With PBEsol, we obtain for the (110) surface of WMn2Ga in Fm-3m (8.3 Å film) a work function of 4.86 eV. Calculations on the Lu1 O4 W1(010) surface in P2/c, no. 13 (16.4 Å slab) with r2SCAN yield a work function of 3.56 eV. With r2SCAN, we obtain for the (101) surface of Y3CuZn2 in P4/mmm (9.9 Å film) a work function of 3.37 eV. With HSE06, we obtain for the Bi1 Zr8(001) surface in I4/mmm, no. 139 (6.3 Å slab) a work function of 3.50 eV. With PBEsol, we obtain for the Co1 Ni3 Pt3(11-20) surface in R3m, no. 160 (4.0 Å slab) a work function of 4.99 eV. Calculations on the (10-10) surface of LiC6 in P6/mmm (11.2 Å film) with LDA yield a work function of 5.73 eV. With HSE06, we obtain for a film with its surfaces parallel to the (10-10) planes of Al3 Co2 Hf3 Rh1 (~12 Å thick, indexed on the ordered crystal's axes) a work function of 4.05 eV. With HSE06, we obtain for the Cu8 In1(100) surface in I4/mmm, no. 139 (7.8 Å slab) a work function of 4.39 eV. Calculations on the (100) surface of Sc2PdSi2 in P4/mbm (6.3 Å film) with HSE06 yield a work function of 3.77 eV. Calculations on the Cu2 Fe1 Pt1(110) surface in P4mm, no. 99 (3.8 Å slab) with PBEsol yield a work function of 5.05 eV. Calculations on a (11-20) film of YPd2Sb (about 11 Å thick (on the ordered crystal's own axes)) with PBEsol yield a work function of 4.14 eV. Calculations on the Ta2 W3(11-20) surface in R-3m, no. 166 (9.0 Å slab) with r2SCAN yield a work function of 4.77 eV. Calculations on the Nb1 Ru5 Ta2 Ti2(101) surface in P4/mmm, no. 123 (12.0 Å slab) with r2SCAN yield a work function of 3.76 eV. Calculations on the Ni8 Pt1(100) surface in I4/mmm, no. 139 (11.2 Å slab) with HSEsol (remark: doubtful: the cells may be in different spin or electronic states, so their differences needn't come from the stated change) yield a work function of 4.22 eV. Calculations on a film with its surfaces parallel to the (110) planes of Er1 Zn1 (~7 Å thick, outermost Er replaced by Lu) with PBEsol yield a work function of 3.75 eV. Calculations on the (10-11) surface of Fe2CoNi2 in R-3m (4.3 Å film) with PBEsol yield a work function of 4.90 eV. Calculations on P substituting for S (site 1 of 5) in a sheet of TiSn4S5Se5 (1 in 10) with HSE06 (remark: doubtful) yield a work function of 6.40 eV. Calculations on the (10-10) surface of Au2Cu3In in P-62m (4.2 Å film) with r2SCAN yield a work function of 4.67 eV. With r2SCAN, we obtain for the (101) surface of Y3Ag2In in P4/mmm (13.7 Å film) a work function of 3.40 eV. Calculations on a (010) film of MnCr2TaO8 (about 10 Å thick (on the ordered crystal's own axes), with S for the outermost O) with PBEsol (remark: doubtful: the cells may differ in a second way, such as a distortion that only some of them made, so their differences needn't come from the stated change) yield a work function of 5.57 eV. With HSE06, we obtain for the Au1 Pt1(101) surface in P4/nmm, no. 129 (10.6 Å slab) a work function of 5.29 eV. With r2SCAN+SOC, we obtain for the Ge2 Hf1 Rh3(10-10) surface in P63/mmc, no. 194 (3.7 Å slab) a work function of 4.59 eV. Calculations on the S5 Sn4(001) surface in I4/m, no. 87 (5.5 Å slab) with HSE06 yield a work function of 4.72 eV. With vdW-DF2, we obtain for a film with its surfaces parallel to the (010) planes of Co5 Fe1 (with a thickness of about 10 Å) a work function of 4.37 eV. With HISS, we obtain for the (100) surface of MgZr3N4 in I4/mmm (6.8 Å film) (remark: doubtful) a work function of 1.89 eV. With HSE06, we obtain for the Cu2 Ga1 Pt5(100) surface in Pbam, no. 55 (8.1 Å slab) a work function of 5.00 eV. Calculations on a two-dimensional crystal of Bi1 Cu1 Zn1 in Cmcm, no. 63 (1-layer) with HSE03 (remark: doubtful) yield a work function of 4.00 eV. Calculations on the (10-10) surface of YPdZn in P-62m (18.7 Å film) with vdW-DF3-opt2 yield a work function of 3.47 eV. Calculations on the (10-10) surface of Au5Sn in R32 (7.4 Å film) with PBEsol yield a work function of 4.88 eV. With HSE03, we obtain for the Pb6 S5(110) surface in C2/m, no. 12 (17.6 Å slab) a work function of 3.04 eV. With PBEsol, we obtain for the Cu1 Se1 Te1(001) surface in P213, no. 198 (9.4 Å slab) a work function of 4.98 eV. With HSE06, we obtain for the (110) surface of VNiGe in Pnma (4.6 Å film) a work function of 4.58 eV.